First-principles data

HSE06+SOC predicts that free carriers (electrons) in hexagonal Ca6AlN5 in P6_3/mcm, No. 193 has a thermoelectric power (TEP) at 300 K with doping of 1e+18 per cubic centimetre of -370 μV K⁻¹, a thermoelectric power (TEP) at 300 K with doping of 1e+19 per cubic centimetre of -183 μV K⁻¹ and a thermoelectric power (TEP) at 300 K with doping of 1e+20 per cubic centimetre of -55 μV K⁻¹.
DFT-r2SCAN predicts that brownmillerite Ca2Al2O5 (at 600 kelvin) has a frequency at 50% cumulative lattice thermal conductivity of 92 cm^-1 and a frequency at 90% cumulative lattice thermal conductivity of 547 cm^-1.